Simulation summary

4H-SiC, complex of the carbon vacancy and phosphorus on the carbon site, 4H polytype, charge 0, spin 1/2, on the hexagonal site of C and the quasi-cubic site of C, about Cs symmetry; HSE06 hybrid DFT (remark: this charge is never the stable one); total spin population on the C atoms 0.32 electrons; total spin population on the P atoms 0.01 electrons; total spin population on the Si atoms 0.68 electrons
monoclinic HfO2 (P21/c, no. 14), carbon at an interstitial site, charge +1, spin 1/2, about C1 symmetry; DD-PBE0 on HSE06 geometries; total spin population on the C atoms 0.61 electrons; total spin population on the Hf atoms 0.10 electrons; total spin population on the O atoms 0.29 electrons
alpha-quartz SiO2, complex of phosphorus on the silicon site and carbon on the silicon site, charge 0, spin 1/2, about C1 symmetry; PBEsol on HSE06 geometries (remark: this charge is never the stable one); total spin population on the C atoms 0.61 electrons; total spin population on the O atoms 0.35 electrons; total spin population on the P atoms 0.00 electrons; total spin population on the Si atoms 0.04 electrons
beta-Si3N4, complex of carbon on the silicon site and carbon on the nitrogen site, charge +2, spin 1/2, on the N site with 3 Si at a mean 1.73 Å, about Cs symmetry; HSE06 hybrid DFT; total spin population on the C atoms 0.76 electrons; total spin population on the N atoms 0.18 electrons; total spin population on the Si atoms 0.05 electrons